r2SCAN+rVV10 predicts that tetragonal ordered FrBr₀.₅Cl₃.₅ (I4/mmm) has an effective mass of electrons in the (001) plane of 0.63 mₑ.
r²SCAN gives orthorhombic Mg₂NiRhSb₂ (Ibam) a DOS(EF) of 0.55 per eV per atom.
r²SCAN gives Ba2Au3InGa4 (P-4m2) a ⟨q_Bader⟩(Ba) of 1.29 e, a ⟨q_Bader⟩(Au) of -1.08 e, a ⟨q_Bader⟩(In) of 0.05 e and a ⟨q_Bader⟩(Ga) of 0.15 e.
r2SCAN+rVV10 shifted to the HSE06 gap predicts that tetragonal CaLa₂Se₄ (I-42d) has a zero-frequency electronic refractive index of 2.72, an electronic dielectric constant of 7.42, a refractive index at 589 nm of 2.97, a birefringence in the long-wavelength limit of 0.029, a 589 nm birefringence of 0.034 and a lowest photon energy with direct absorption coefficient α_dir ≥ 1 μm⁻¹ of 2.80 eV.